Simulation summary

Compound  Space group  System  Method  Result
Bi2Fe2Ga2O9  Pbam  (001) surface, ending in half a plane of Bi2O2 over 2 O  r2SCAN+U  sphere-integrated magnetic moment of the topmost iron atoms 3.85 Bohr magnetons
Mg$_{4}$MnTe$_{4}$Se  I-4  (110) surface plane, terminated by a half layer of Mn over Te  r2SCAN+rVV10  sphere-integrated magnetic moment of the topmost manganese atoms 4.25 Bohr magnetons